Simulation summary

formula; space group; case; functional; remark; result
GdScGe; I4/mmm; (100) surface, slab thickness = 8.4 Å; DFT-HSE06; -; electron work function 3.40 eV
Y3Zn2Al7; C2/m; -; DFT-PBEsol; -; DOS within ~0.4 eV of EF 0.361 states/eV per atom
BaAu5; P6/mmm; -; PET-OMAD-S (machine-learned potential); -; heat of formation -0.27 eV atom⁻¹
Ti3ZnN; R-3m; -; SG4; -; calculated energy band gap 0.00 eV
LaYRh4Si4; P4/mmm; neutral Y vacancy (V_Y), supercell size: 40 atoms; r2SCAN-L; -; DOS within ~0.4 eV of EF 0.466 states/eV per atom
Ca2Cu4SiGe; P-3m1; -; r2SCAN-L; doubtful: it includes the strain energy of another functional's geometry; heat of formation -0.29 eV atom⁻¹
FePt2; -; thin (10-10)-oriented layer, around 13 Å in thickness; DFT-PBEsol; -; electron work function 5.21 eV
TlCuTiSe3; P2_1/m; -; Hartree-Fock; -; calculated energy band gap 6.32 eV